Ta3B2 (P4/mbm), r2SCAN structure
functional: PBEsol + Boltzmann transport with a constant relaxation time
remark: the same calculation in r2SCAN missed its lab check on Hall coefficients for a constant mean free path
ordinary R_H at 295 K (H ∥ a, low-field limit, negative if electron-like): 1.86 ×10⁻¹⁰ m³/C
low-field ordinary Hall coeff. (295 K, B ∥ c, n-type negative): 3.02 ×10⁻¹⁰ m³/C
low-field ordinary Hall constant at 295 K, averaged over field directions (positive if hole-like): 2.25 ×10⁻¹⁰ m³/C